Crystal	Symmetry	System	Method	Remark	Result
a-In-Ga-O (cation ratio In:Ga = 1:1)	-	O atom (bonded to 3 In and 1 Ga; 2.06 Å from the defect) at an O vacancy holding one H (charge -1; as H on metal; the missing O was bonded to 2 In and 2 Ga; nearest metals Ga at 1.9 Å, In at 2.1 Å, In at 2.2 Å, Ga at 2.3 Å and Ga at 3.6 Å)	HSE06 on r2SCAN geometries	such values missed their lab check; a learned potential made the glass; metals trap two of the electrons, and in HSE06 such forms are almost never as stable as charge +1; the sign means little, as η is near 1	quadrupole coupling C_Q of ¹⁷O -2.71 MHz
Mo(110) (clean surface)	-	C atom (bonded to 3 F, and to Mo of the surface) of intact adsorbed CF3, coverage = 0.89/nm2	PBEsol ΔSCF on r2SCAN+rVV10 geometries	its lab check passed, but had no case like this	core-level C 1s binding energy (from the Fermi level, calibrated to one measured line) 289.67 eV
TaN	P-6m2	free-standing 0.72 nm thick (0001) film, 5 atomic layers, both faces Ta-terminated, with 6.7 F atoms/nm² adsorbed in an ordered layer on the top face	RPBE on rescaled r2SCAN geometries	functionals differ widely on its moments	density of states at the Fermi level (per atom of the conductor) 0.353 states/(eV atom)
the aqueous cleavage of the Al-O bond of Al(OH)F(H2O)-OAl(OH)2(H2O) (a cluster model of Al2O3) by H3PO4	-	3 further explicit waters, etchant at 1 mol/L, a path on which the metal first binds the new group	r2SCAN-D4/SMD//B3LYP-D4	this method missed its lab check; the metal has fewer neighbors than in many solids, so may react far more easily than its film; the metal may hold too few waters; ωB97M-V's barriers on metals are below measured ones; forms with a further bridge, which can be much lower, were left out	Gibbs energy barrier at 25 °C (largest rise from the reactants or any minimum reached first) 56.7 kJ/mol; log10 of the Eyring rate per bond in s⁻¹ (25 °C, 1 mol/L of etchant) 2.9
the gas-phase ligand exchange Pt(acac)2 + Al(CH3)2Cl → Pt(acac)Cl + Al(acac)(CH3)2	-	acac: acetylacetonate	ωB97M-V//ωB97X-D3(BJ)	not checked against measurements	transition-state enthalpy at 298 K (relative to the separated reactants, singlet path, step 1 of 2) -18.9 kJ/mol
low-density amorphous InGaZnO4 (5.24 g/cm³)	-	O atom (of a hydroxyl; neighbours Ga at 1.88 Å (which has 4 O), In at 2.18 Å (6 O); H at 0.969 Å; 0.97 Å from the defect) at interstitial H (charge +1; as a hydroxyl; nearest metals Ga at 2.4 Å, In at 2.6 Å, Zn at 2.7 Å, Ga at 2.9 Å and Zn at 3.4 Å)	r2SCAN meta-GGA	such values missed their lab check; a learned potential made the glass	quadrupole coupling C_Q of ¹⁷O -6.64 MHz; field-gradient asymmetry η 0.84
cubic NbC	No. 225	B interstitial defect, ground-state configuration, B adjacent to 3 C and 1 Nb	r2SCAN meta-GGA	-	vibrational energy ħω of B in the fixed host (lowest of three modes) 82 meV; vibrational energy ħω of B in the fixed host (middle of three modes) 82 meV; vibrational energy ħω of B in the fixed host (highest of three modes) 93 meV
gas-phase dissociative electron attachment e⁻ + CrO2(OH)(OiPr) → CrO2(OH)⁻ + OiPr	-	-	r2SCAN-D4//ωB97X-D3(BJ)	not checked against measurements; the double hybrid and the other functionals disagree	thermochemical threshold energy at 0 K 1.18 eV
amorphous indium gallium zinc oxide with an atomic ratio of In:Ga:Zn = 1:2:1	-	O atom (bonded to 3 Ga; 3.20 Å from the defect) at interstitial H (charge -1; as H on metal; nearest metals Zn at 1.6 Å, Ga at 1.8 Å, Ga at 2.6 Å, Ga at 3.2 Å and In at 3.2 Å)	LAK on r2SCAN geometries	such values missed their lab check; a learned potential made the glass; usually not the lowest form at this charge; includes a lasting rearrangement of the glass	quadrupole coupling C_Q of ¹⁷O 4.79 MHz
hexagonal NbN	No. 187	O diffusing interstitially, along the fastest direction [001], p(O2) = 1 bar, assuming a dilute solution and no compound formation	r2SCAN + harmonic transition-state theory	not checked against measurements; a lower path may have been missed	log10 of the permeability in atoms/(m s) (100 °C) -31.3; log10 of the permeability in atoms/(m s) (400 °C) -9.4; log10 of the permeability in atoms/(m s) (800 °C) 0.7
HfZrO4	No. 7	Y substituting for Hf next to a H interstitial defect, polar orthorhombic, layer-by-layer Hf/Zr ordering on (001), defect charge -1, total spin 1/2, defect point group ≈ C1	HSE06 hybrid DFT	this charge is never the stable one	net spin on all the H atoms 0.23 electrons; net spin on all the Hf atoms 0.06 electrons; net spin on all the O atoms 0.27 electrons; net spin on all the Y atoms 0.02 electrons; net spin on all the Zr atoms 0.42 electrons
α-quartz SiO2	P3221	C on O's site next to interstitial K, charge +1, spin 1, about C1 symmetry, nucleus: C with 2 Si at 1.82 Å and 1 K at 2.75 Å, part of the defect and with the most spin	HSE06 hybrid DFT	-	principal ¹³C hyperfine value (smallest in size) 18.9 MHz; principal ¹³C hyperfine value (middle in size) 129 MHz; principal ¹³C hyperfine value (largest in size) 131 MHz; core-polarization part of the isotropic ¹³C hyperfine coupling -83.1 MHz